Computed values

compound  system  functional  remark  closest P-Mo approach [Å]  min. P-P interatomic distance, d_min [Å]  Bader-analysis charge state of the phosphorus solute (negative = electrons gained) [e]  normal expansion relative to the clean grain boundary [Å]
phosphorus-containing Σ = 7 (321)[-111] symmetrical tilt boundary in body-centred cubic Mo  solute in place of Mo, solute density per area 5.38 nm⁻²  DFT-r2SCAN  the solute changed the boundary's structure  2.39  2.73  -0.95  -0.34